| compound | system | functional | remark | result |
|---|---|---|---|---|
| bare Cu(110) surface | ordered monolayer of the phosphonic acid C4H11O3P (R-PO(OH)2 → RPO3H* + ½ H2, R = butyl), 3.72 molecules/nm², 1 per cell | rev-vdW-DF2 | this kind of calculation missed its lab check; such changes were mostly too negative; a thicker slab binds a little more weakly | Φ$_{coated}$ − Φ$_{uncoated}$ -0.69 eV |
| bare wurtzite ZnO(10-10) | ordered monolayer of the carboxylic acid C3H6O2 (R-COOH → RCOO* + H*, R = ethyl, H* on a surface anion), 4.47 molecules per nm², 3 per cell | optB88-vdW on rev-vdW-DF2 geometries | this kind of calculation missed its lab check; such changes were mostly too negative | work function shift ΔΦ on coating (vacuum-level step, excluding band bending) -0.53 eV |
| bare Pt(111) surface | ordered monolayer of C6H6O (R-OH → RO* + ½ H2, R = phenyl), 5 molecules/nm², 2 per cell | r2SCAN+rVV10 on rev-vdW-DF2 geometries | this kind of calculation missed its lab check; such changes were mostly too negative | Φ$_{coated}$ − Φ$_{uncoated}$ -1.64 eV |
| bare anatase TiO$_{2}$(101) slab | ordered monolayer of the phosphonic acid C7H9O3P (R-PO(OH)2 → RPO3H* + H*, R = benzyl, H* on a surface anion), 5.17 molecules/nm², 2 per cell | r2SCAN+rVV10 on rev-vdW-DF2 geometries | this kind of calculation missed its lab check; such changes were mostly too negative; protons moved, so the layer isn't quite the equation's product | work function shift ΔΦ on coating (vacuum-level step, excluding band bending) -1.20 eV |